Formula & Space group & Method & Result \\
\hline
hexagonal Ru$_{3}$YB$_{2}$ & P6/mmm & r2SCAN meta-GGA & elastic constant C$_{11}$ 376 GPa; elastic constant C$_{12}$ 190 GPa; elastic constant C$_{13}$ 146 GPa; elastic constant C$_{33}$ 414 GPa; elastic constant C$_{44}$ 121 GPa \\
monoclinic SrCu(OH)$_{4}$·H$_{2}$O & P2/c & r2SCAN meta-GGA & elastic constant C$_{44}$ 10.3 GPa; elastic constant C$_{55}$ 18.9 GPa; elastic constant C$_{66}$ 24.1 GPa; elastic constant C$_{15}$ -2.9 GPa; elastic constant C$_{25}$ 1.5 GPa; elastic constant C$_{35}$ -2.3 GPa \\
tetragonal CuRh$_{2}$Hf & P4/mmm & r2SCAN meta-GGA & elastic constant C$_{11}$ 295 GPa; elastic constant C$_{12}$ 146 GPa; elastic constant C$_{13}$ 178 GPa; elastic constant C$_{33}$ 291 GPa; elastic constant C$_{44}$ 113 GPa; elastic constant C$_{66}$ 115 GPa \\
orthorhombic UBN & Cmcm & r2SCAN meta-GGA & elastic constant C$_{11}$ 347 GPa; elastic constant C$_{12}$ 104 GPa; elastic constant C$_{13}$ 128 GPa; elastic constant C$_{22}$ 460 GPa; elastic constant C$_{23}$ 50.7 GPa; elastic constant C$_{33}$ 352 GPa \\